Crystal  Case  Method  Remark  Ru 3d5/2 chemical shift referenced to the substrate's own Ru 3d5/2 line [eV]
bare RuAl(110) surface  surface Ru atom (bonded to 6 Al and 4 Ru, and to Ti of the adsorbate; 0.2 Å below the adsorbate-free surface's top heavy atom) beside intact adsorbed TiCl4, coverage = 1.00/nm2  RPBE ΔSCF on r2SCAN+rVV10 geometries  its lab check passed, but had no case like this; partly dissociated, with a bond stretched by over 18%; at best metastable, as a reacted form is lower  0.44